First-principles data

We ran DFT-LDA on Sc2InGaN4 in Pmm2 (-0.5% biaxial strain in the (001) plane) and found that its mean electron effective mass is 0.50 electron masses.

We ran GGA-PBEsol on a 2D slab of hafnium diselenide (HfSe₂) (remark: without LO-TO splitting) and found that its highest zone-center phonon frequency is 226 cm⁻¹.

When GaAlO₃ in R3c, No. 161 is calculated with PBE+D3(BJ), the hole mass (harmonic mean over directions) is 1.528 m_e.

We ran PBE+D3(BJ) on ZrPtS4 in P2/m and found that its volume is 19.7 Å³ per atom.